Calculated properties

Q: What does PBE0-D3(BJ)//ωB97X-D3(BJ) give for gaseous RhOF⁻ (quartet, anion of: fluorooxorhodium) (remark: the doublet is spin-contaminated, so the true gap may differ much)?
A: The electronic energy of the S = 1/2 state relative to the S = 3/2 state is 0.24 eV.

Q: What does RPBE//r2SCAN+rVV10 give for the reaction TiCl4 → TiCl3* + Cl* on amorphous-like RuO2 layer on Ru(0001) with 3.8 surface OH per nm² (modelling Ru's native oxide) (surface cell area 1.57 nm²) (remark: r2SCAN+rVV10 missed its lab check on barriers; a lower path may exist; a structure isn't fully relaxed; its electronic state is in doubt; one patch of a glass that a learned potential made; the reference surface relaxed to a lower form)?
A: The surface reaction barrier starting from the adsorbed state is 1.02 eV and the apparent barrier (transition state vs. separated reactants) is 0.61 eV.

Q: What does a collision-limit estimate on CCSD(T)//PBE0-D3(BJ) give for the gas-phase reaction Pt(dmap)2 → Pt(dmap) + dmap (dmap: 1-dimethylamino-2-propoxo) (remark: not checked against measurements)?
A: The upper bound on log10(k∞/s⁻¹) at 200 °C is -37.7, the upper bound on log10(k∞/s⁻¹) at 300 °C is -27.1 and the upper bound on log10(k∞/s⁻¹) at 400 °C is -19.7.

Task: estimate the r2SCAN-D4/SMD//B3LYP-D4 result for the aqueous cleavage of the Si-Si bond of SiH(NH2)2-SiH3 (a cluster model of silicon-rich nitride) by OH⁻ (plus 3 explicit H2O, etchant conc. 1 M, proceeding associatively) (remark: this method missed its lab check).
Answer: Gibbs free energy of the product complex relative to the separated reactants at 25 °C -100.0 kJ mol⁻¹

Q: What does ωB97M-V//ωB97X-D3(BJ) give for the gas-phase formation of TaHF4 and BH2F from TaF5 and BH3 via ligand exchange (remark: not checked against measurements)?
A: The ΔrH(298 K) is 20.4 kJ mol⁻¹, the Gibbs free energy of reaction at 100 °C and 1 bar is 11.2 kJ mol⁻¹, the Gibbs free energy of reaction at 200 °C and 1 bar is 8.8 kJ mol⁻¹, the Gibbs free energy of reaction at 300 °C and 1 bar is 6.5 kJ mol⁻¹ and the Gibbs free energy of reaction at 400 °C and 1 bar is 4.2 kJ mol⁻¹.

Q: What does r2SCAN ΔSCF on r2SCAN+rVV10 geometries give for a surface O atom (bonded to 5 Mg, and to Si of the adsorbate; 0.1 Å above the adsorbate-free surface's top heavy atom) beside intact adsorbed trisilylamine on clean MgO(100) slab (areal coverage of 0.71 per square nanometer) (remark: its lab check passed, but had no case like this; at best metastable, as a reacted form is lower)?
A: The O 1s XPS binding energy referred to the vacuum level of the surface before adsorption and calibrated to a single measured peak is 535.52 eV, the EB(O 1s) − EB(substrate O 1s) is 1.65 eV, the initial-state component of the O 1s binding energy shift with respect to the substrate line is 1.63 eV and the final-state (screening) contribution to the O 1s binding energy shift from the substrate line is 0.02 eV.

Task: estimate the ωB97M-V//ωB97X-D3(BJ) result for the gas-phase dissociative ionization e⁻ + BiMe2 → BiMe⁺ + CH3 + 2 e⁻ (remark: not checked against measurements).
Answer: thermochemical threshold at 0 K 9.22 eV

Q: What does PBE0-D3(BJ) give for the gas-phase reaction [InMe2(SH)]2 → 2 InMe2(SH) (remark: not checked against measurements)?
A: The ΔH_298K of dissociation is 141.2 kJ mol⁻¹ and the reaction entropy change at 298 K, 1 bar is 208 J/(mol K).

Task: estimate the LAK ΔSCF on r2SCAN geometries result for amorphous InZnO_x (In/Zn = 2/1) (melt-quench model no. 1, without defects) (remark: such values missed their lab check; a learned potential made the glass).
Answer: Δ(ΔBE) vs. crystalline In2O3 (mean O 1s BE minus mean In 3d BE) -0.17 eV and Δ(ΔBE) vs. crystalline ZnO (mean O 1s BE minus mean Zn 2p BE) -0.58 eV

Task: estimate the ωB97M-V//ωB97X-D3(BJ) result for the gas-phase dissociative electron attachment e⁻ + GeH2Et → GeH2⁻ + C2H5 (remark: not checked against measurements).
Answer: thermochemical threshold at 0 K 0.92 eV

Task: estimate the rev-vdW-DF2 result for monolayer InSe on a polar monolayer of α-In2Se3-type Ga2Te3 (1×1 on 1×1 cells, the polar layer strained to fit, the polar layer's dipole towards InSe, which lies on its fourfold side) (remark: not checked against measurements; rough, as the gap is nearly or fully closed).
Answer: interlayer binding energy per unit area 16.79 meV/Å², spacing of the atomic planes bounding the van der Waals gap 3.170 Å and step in the planar-averaged electrostatic potential, upper vacuum minus lower 0.372 V

Task: estimate the transition-state theory on HSE06-D3(BJ)//r2SCAN+rVV10 result for the reaction H* + H* → H2(g) (recombinative desorption) at two neighbouring top atoms (Ga-H and Ga-H) on H-covered GaN(0001), with one Al atom in the nearest like top site that isn't bonded to the site (H-covered to 0.75 monolayer, 1.05 nm² periodic surface cell) (remark: r2SCAN+rVV10 missed its lab check on barriers).
Answer: log10[k(700 °C)/s⁻¹] 0.8, log10[k(900 °C)/s⁻¹] 3.2 and log10[k(1100 °C)/s⁻¹] 4.9